compound  symmetry  system  experimental value  theory  result
Ta₂PtSe₆  No. 162  -  -  r²SCAN+D4  V/N 23.3 Å³ per atom
Li₃BaMnN₃  No. 148  neutral vacant N site, nitrogen-rich environment  -  r²SCAN  formation energy E_f 2.25 eV
chalcopyrite CuGaSe₂  -  -  electronic permittivity 7.3 (chalcopyrite, from refractive index squared)  r²SCAN  ion-clamped dielectric constant (r²SCAN) 9.45
LiBi₉Si₆O₂₆  No. 143  -  -  r²SCAN  net magnetic moment μ 0.00 Bohr magnetons per atom
WO₃  No. 14  vacant O site  -  the study of a defect in HSE06 (with r²SCAN's lattice and size correction)  depth of the deepest CTL from the closest band edge (HSE06 hybrid functional) 0.41 eV
Nb3Te2  I4/mmm  -  -  DFT-LDA  shear modulus μ 32 GPa; Young's modulus E 82 GPa
AlHf₆N₃(101̄) surface  No. 11  -  -  r²SCAN  surface energy σ 1.93 J m-2
ordered Mg₀.₇₅Zn₀.₂₅Te  No. 115  -  -  r²SCAN+rVV10  shear modulus μ 15 GPa; Young's modulus E 40 GPa